Calculated properties

Crystal & Space group & Case & Method & Remark & WF [eV] & experiment \\
\hline
CaMgPt2Al2 & P-3m1 & (10-10) surface, 15.2 Å film & MS-B86bl & - & 4.1 & - \\
face-centered cubic palladium & - & (311) surface plane, t$_{film}$ = 8.2 Å & r2SCAN+SOC & - & 5.0 & Pd (Fm-3m): work function 5.12 eV (given as chemical potential of solid metal) \\
SnTi$_{4}$Te$_{8}$ & F$\bar{4}$3m, no. 216 & (001) surface plane, t$_{film}$ = 16.9 Å & r²SCAN & doubtful & 4.8 & - \\
PdPtTe$_{2}$Se$_{2}$ & Pc, no. 7 & (010) surface plane, t$_{film}$ = 13.0 Å & PBEsol & - & 4.5 & - \\
LaZn2In & - & (001) film, about 8 Å thick (on the ordered crystal's own axes), with Al for the outermost In & PBEsol & - & 3.3 & - \\
L12 SnPd$_{3}$ & Pm$\bar{3}$m, no. 221 & (311) surface plane, t$_{film}$ = 7.2 Å & PBEsol & - & 4.7 & - \\
WTiP$_{2}$ & P$\bar{3}$m1, no. 164 & (10$\bar{1}$0) surface plane, t$_{film}$ = 11.0 Å & PBEsol & - & 4.7 & - \\
Al$_{3}$Ag$_{5}$ & - & (100) slab, t$_{film}$ ≈ 9 Å, surface ∥ parent {103}_tet, Pd replacing the outermost Ag & LDA & - & 4.6 & - \\
MnAsS4 & - & Si substituting for As in a sheet, 1 in 6 & r²SCAN & - & 5.8 & - \\
Pt$_{5}$Rh & - & (100) slab, ≈10-Å-thick layer & LDA & - & 6.0 & - \\
plutonium oxyfluoride & P4/nmm, no. 129 & (100) surface plane, t$_{film}$ = 7.8 Å & PBEsol+SOC & doubtful & 2.4 & - \\
Pt7ZnSi2 & I4/mmm & (100) surface, 3.9 Å film & r²SCAN & - & 5.2 & - \\